DFT results

r2SCAN meta-GGA run on amorphous InGaZnO4 of low density (5.53 g/cm³), O atom (bonded to 1 In and 3 Zn; 3.07 Å from the defect) at an O vacancy holding two H (charge 0; as two H on metals; the missing O was bonded to 2 In and 1 Zn; nearest metals In at 2.0 Å, Zn at 2.1 Å, In at 2.1 Å, Zn at 3.6 Å and Zn at 3.6 Å) (remark: not checked against measurements; a learned potential made the glass; with the core hole its sign may differ) finished: O 1s binding energy shift without final-state effects, relative to the O average in the defect-free film = 0.24 eV, change in the atom's initial-state O 1s binding energy on introducing the defect = 0.13 eV